First-principles data

1. aqueous [TiO(C6H5NO2)(H2O)4]²⁺ ion, distorted octahedral, singlet, ligand bound by 1 carboxyl O, protonated at ring N; ligand, in any protonation state: picolinate: B3LYP-D4/C-PCM with no outer waters Ti–O coordination distance for the bound carboxyl group 1.992 Å, d(Ti–O_oxo) 1.621 Å, minimum Ti–O(H2O) bond distance 2.074 Å, longest Ti–water bond distance 2.448 Å